formula  symmetry  method  Ga₃Al₃AsSb₅–Ga₃B₃AsSb₅ mixing energy (P1 endmembers as reference) [meV per atom]
monoclinic Ga₃Al₂BAsSb₅  Cm, monoclinic  DFT (LDA)  14.33